{"formula": "AsTeI", "sg": "P3m1", "case": "gap: HSE06, wavelength: 589, thickness: 500", "xc": "r2SCAN+rVV10 with independent particles and HSE06's gap, where absorption reaches 1 per μm", "remark": "by direct transitions alone, 0.12 eV above the indirect gap", "threshold energy hν for an absorption coefficient of 1 per micron [eV]": 1.55}
{"formula": "S3O8", "sg": "P1", "case": "gap: HSE06, wavelength: 589, thickness: 500", "xc": "r2SCAN+rVV10 with independent particles and HSE06's gap, where absorption reaches 1 per μm", "remark": "by direct transitions alone, 0.17 eV above the indirect gap", "threshold energy hν for an absorption coefficient of 1 per micron [eV]": 6.55}
{"formula": "gamma-SnF2", "sg": "P41212", "xc": "r2SCAN+rVV10 with independent particles and HSE06's gap, where absorption reaches 1 per μm", "remark": "by direct transitions alone, 0.70 eV above the indirect gap", "threshold energy hν for an absorption coefficient of 1 per micron [eV]": 4.87}
{"formula": "Sn2SbSF5", "sg": "Pm", "xc": "r2SCAN with independent particles and HSE06's gap, where absorption reaches 1 per μm", "threshold energy hν for an absorption coefficient of 1 per micron [eV]": 2.84}
{"formula": "NaCaCuO2", "sg": "I4mm", "case": "gap: HSE06, wavelength: 589, thickness: 500", "xc": "r2SCAN with independent particles and HSE06's gap, where absorption reaches 1 per μm", "remark": "by direct transitions alone, 0.82 eV above the indirect gap", "threshold energy hν for an absorption coefficient of 1 per micron [eV]": 3.91}
{"formula": "BaMgSbH", "sg": "P4/nmm", "xc": "r2SCAN with independent particles and r2SCAN's gap, where absorption reaches 1 per μm", "remark": "by direct transitions alone, 0.46 eV above the indirect gap", "threshold energy hν for an absorption coefficient of 1 per micron [eV]": 1.74}
{"formula": "sodium orthotantalate", "sg": "C2/m", "case": "gap: HSE06, wavelength: 589, thickness: 500", "xc": "r2SCAN with independent particles and HSE06's gap, where absorption reaches 1 per μm", "remark": "by direct transitions alone, 0.08 eV above the indirect gap", "threshold energy hν for an absorption coefficient of 1 per micron [eV]": 5.62}
{"formula": "BaSrCaSeO6", "sg": "F-43m", "xc": "r2SCAN with independent particles and HSE06's gap, where absorption reaches 1 per μm", "remark": "0.80 eV above the gap", "threshold energy hν for an absorption coefficient of 1 per micron [eV]": 5.28}
{"formula": "LiGe2N3", "sg": "Imm2", "xc": "r2SCAN+rVV10 with independent particles and HSE06's gap, where absorption reaches 1 per μm", "remark": "by direct transitions alone, 0.30 eV above the indirect gap", "threshold energy hν for an absorption coefficient of 1 per micron [eV]": 3.51}
{"formula": "Rb2P3", "sg": "Fmmm", "xc": "r2SCAN+rVV10 with independent particles and r2SCAN+rVV10's gap, where absorption reaches 1 per μm", "threshold energy hν for an absorption coefficient of 1 per micron [eV]": 1.41}
{"formula": "BaGe3Te4", "sg": "R-3m", "xc": "r2SCAN+rVV10 with independent particles and HSE06's gap, where absorption reaches 1 per μm", "threshold energy hν for an absorption coefficient of 1 per micron [eV]": 1.26}
{"formula": "Na2PdC2", "sg": "P-3m1", "xc": "r2SCAN+rVV10 with independent particles and HSE06's gap, where absorption reaches 1 per μm", "remark": "by direct transitions alone, 0.47 eV above the indirect gap", "threshold energy hν for an absorption coefficient of 1 per micron [eV]": 1.93}
{"formula": "RbPd2Se3", "sg": "P-3m1", "xc": "an independent-particle absorption spectrum (r2SCAN, shifted to HSE06's gap)", "remark": "by direct transitions alone, 0.12 eV above the indirect gap", "threshold energy hν for an absorption coefficient of 1 per micron [eV]": 1.38}
{"formula": "RbSn2F5", "sg": "Imm2", "case": "gap: G0W0, wavelength: 240, thickness: 500", "xc": "r2SCAN+rVV10 with independent particles and G0W0's gap, where absorption reaches 1 per μm", "remark": "by direct transitions alone, 0.06 eV above the indirect gap", "threshold energy hν for an absorption coefficient of 1 per micron [eV]": 5.85}
{"formula": "YAgS2", "sg": "I41md", "xc": "r2SCAN with independent particles and HSE06's gap, where absorption reaches 1 per μm", "remark": "by direct transitions alone, 1.35 eV above the indirect gap", "threshold energy hν for an absorption coefficient of 1 per micron [eV]": 3.23}
{"formula": "K2ZnGeS4", "sg": "P42/nnm", "xc": "r2SCAN+rVV10 with independent particles and HSE06's gap, where absorption reaches 1 per μm", "remark": "by direct transitions alone, 0.58 eV above the indirect gap", "threshold energy hν for an absorption coefficient of 1 per micron [eV]": 3.09}
{"formula": "K3In5Se8", "sg": "P422", "xc": "r2SCAN+rVV10 with independent particles and HSE06's gap, where absorption reaches 1 per μm", "remark": "by direct transitions alone, 0.07 eV above the indirect gap", "threshold energy hν for an absorption coefficient of 1 per micron [eV]": 2.55}
{"formula": "K4TaSe4F", "sg": "P-43m", "case": "gap: G0W0, wavelength: 589, thickness: 500", "xc": "r2SCAN with independent particles and G0W0's gap, where absorption reaches 1 per μm", "remark": "by direct transitions alone, 0.13 eV above the indirect gap", "threshold energy hν for an absorption coefficient of 1 per micron [eV]": 4.58}
{"formula": "Na2AgAs", "sg": "Cmcm", "case": "gap: HSE06, wavelength: 589, thickness: 500", "xc": "r2SCAN+rVV10 with independent particles and HSE06's gap, where absorption reaches 1 per μm", "threshold energy hν for an absorption coefficient of 1 per micron [eV]": 1.54}
{"formula": "Tl2PoI6", "sg": "Fm-3m", "xc": "r2SCAN+rVV10 with independent particles and r2SCAN+rVV10's gap, where absorption reaches 1 per μm", "remark": "by direct transitions alone, 0.42 eV above the indirect gap", "threshold energy hν for an absorption coefficient of 1 per micron [eV]": 1.97}
{"formula": "K4HgAs2", "sg": "R-3m", "xc": "an independent-particle absorption spectrum (r2SCAN+rVV10, shifted to HSE06's gap)", "remark": "by direct transitions alone, 0.66 eV above the indirect gap", "threshold energy hν for an absorption coefficient of 1 per micron [eV]": 2.08}
{"formula": "InGaSe2", "sg": "R3m", "xc": "r2SCAN+rVV10 with independent particles and r2SCAN+rVV10's gap, where absorption reaches 1 per μm", "threshold energy hν for an absorption coefficient of 1 per micron [eV]": 1.22}
{"formula": "NaAg3Te4", "sg": "Pnma", "xc": "r2SCAN+rVV10 with independent particles and HSE06's gap, where absorption reaches 1 per μm", "remark": "by direct transitions alone, 0.30 eV above the indirect gap", "threshold energy hν for an absorption coefficient of 1 per micron [eV]": 1.28}
{"formula": "NbS2Br2", "sg": "C2/m", "xc": "an independent-particle absorption spectrum (r2SCAN+D4, shifted to HSE06's gap)", "threshold energy hν for an absorption coefficient of 1 per micron [eV]": 2.86, "high-frequency dielectric constant ε∞ in the independent-particle approximation": 5.93, "polarization-dependent absorption edge shift [eV]": 0.51, "theoretical optical absorption edge minus bandgap [eV]": 0.49}
{"formula": "RbBrCl4", "sg": "C2/m", "xc": "r2SCAN+rVV10 with independent particles and HSE06's gap, where absorption reaches 1 per μm", "remark": "by direct transitions alone, 0.29 eV above the indirect gap", "threshold energy hν for an absorption coefficient of 1 per micron [eV]": 3.85}
{"formula": "Li2CaTeI2", "sg": "R3m", "xc": "r2SCAN+rVV10 with independent particles and HSE06's gap, where absorption reaches 1 per μm", "remark": "by direct transitions alone, 0.58 eV above the indirect gap", "threshold energy hν for an absorption coefficient of 1 per micron [eV]": 4.22}
{"formula": "ilmenite-type TiSnO3", "sg": "R-3", "xc": "an independent-particle absorption spectrum (r2SCAN, shifted to HSE06's gap)", "remark": "by direct transitions alone, 0.50 eV above the indirect gap", "threshold energy hν for an absorption coefficient of 1 per micron [eV]": 2.68}
{"formula": "Sb(NH2)S", "sg": "Immm", "xc": "r2SCAN with independent particles and optB86b-vdW's gap, where absorption reaches 1 per μm", "remark": "by direct transitions alone, 0.03 eV above the indirect gap", "threshold energy hν for an absorption coefficient of 1 per micron [eV]": 0.42}
{"formula": "mercury diiodide", "sg": "Pna21", "xc": "r2SCAN+D4 with independent particles and r2SCAN+D4's gap, where absorption reaches 1 per μm", "threshold energy hν for an absorption coefficient of 1 per micron [eV]": 1.90}
{"formula": "RbSbS2", "sg": "C2/c", "case": "gap: own, wavelength: 589, thickness: 500", "xc": "r2SCAN with independent particles and r2SCAN's gap, where absorption reaches 1 per μm", "remark": "by direct transitions alone, 0.22 eV above the indirect gap", "threshold energy hν for an absorption coefficient of 1 per micron [eV]": 2.22}
{"formula": "titanium oxide sulfate", "sg": "Pnma", "xc": "r2SCAN with independent particles and HSE06's gap, where absorption reaches 1 per μm", "threshold energy hν for an absorption coefficient of 1 per micron [eV]": 3.72}
{"formula": "HgGaBSe4", "sg": "Pc", "case": "gap: G0W0, wavelength: 589, thickness: 500", "xc": "r2SCAN+rVV10 with independent particles and G0W0's gap, where absorption reaches 1 per μm", "threshold energy hν for an absorption coefficient of 1 per micron [eV]": 2.44}